{"formula": "alpha-Mg3Bi2", "sg": "P-3m1", "experiment": "formation enthalpy = -155 kJ/mol, or -0.321 eV/atom (La2O3 type (D5_2), 298 K)", "xc": "BLYP+D3(BJ)", "E_form [eV per atom]": -0.27}
{"formula": "TaWCo6", "sg": "No. 187", "xc": "PBEsol", "E_form [eV per atom]": -0.21}
{"formula": "TiNbN2", "sg": "P2/m", "xc": "PBEsol", "remark": "doubtful: it includes the strain energy of another functional's geometry", "E_form [eV per atom]": -1.79}
{"formula": "W2MoSi6", "sg": "No. 12", "xc": "LDA+SOC", "remark": "doubtful: it includes the strain energy of another functional's geometry", "E_form [eV per atom]": -0.47}
{"formula": "HfZr2TiO8", "sg": "No. 25", "xc": "SevenNet-l3i5 (machine-learned potential)", "E_form [eV per atom]": -3.22}
{"formula": "Sb2O3", "sg": "No. 132", "experiment": "Sb4O6 (cubic, Fd-3m): formation enthalpy = -1440.6 kJ/mol (298 K)", "xc": "revTPSS", "remark": "doubtful: it includes the strain energy of another functional's geometry", "E_form [eV per atom]": -1.07}
{"formula": "wurtzite Si0.5Ge0.5", "sg": "No. 186", "xc": "PW91", "E_form [eV per atom]": 0.04}
{"formula": "Sr2Hf2Pb2Bi", "sg": "No. 9", "xc": "PBE", "E_form [eV per atom]": -0.24}
{"formula": "zinc-blende InSb", "sg": "F-43m", "experiment": "formation enthalpy = -30.5 kJ/mol (cubic, 298 K)", "xc": "WC", "E_form [eV per atom]": -0.08}
{"formula": "Hf3NbTi2N6", "sg": "C2/m", "xc": "LDA", "remark": "doubtful: it includes the strain energy of another functional's geometry", "E_form [eV per atom]": -1.99}
{"formula": "Mn6RuPtN2", "sg": "No. 123", "xc": "PBE", "remark": "doubtful", "E_form [eV per atom]": -0.27}
{"formula": "SrBi2TiO6", "sg": "R32", "xc": "r2SCAN", "E_form [eV per atom]": -2.05}
{"formula": "CdSnCuO3", "sg": "No. 25", "xc": "PBEsol", "E_form [eV per atom]": -0.84}
{"formula": "Fe2CoNi", "sg": "No. 123", "xc": "r²SCAN+rVV10", "remark": "doubtful: it includes the strain energy of another functional's geometry", "E_form [eV per atom]": -0.04}
{"formula": "Zn2SeTe", "sg": "C2/m", "xc": "LDA", "remark": "doubtful: it includes the strain energy of another functional's geometry", "E_form [eV per atom]": -0.18}
{"formula": "rhombohedral GeTe", "experiment": "formation enthalpy = -7.8 kcal/mol (298 K)", "xc": "PBE", "E_form [eV per atom]": -0.09}